Simulation summary

When sulfuric acid [P2₁2₁2₁] is calculated with rev-vdW-DF2 (remark: doubtful), the hole effective mass (harmonic mean over directions) is 5.133 m₀.

We ran rev-vdW-DF2 on Si₂O₃H₂ [R3̄] ([0001] axis strained by +2.4%, remaining dimensions unchanged) and found that its strain energy per atom is 0.056 meV atom⁻¹ and its σ_uniaxial (tensile > 0) is 0.390 GPa.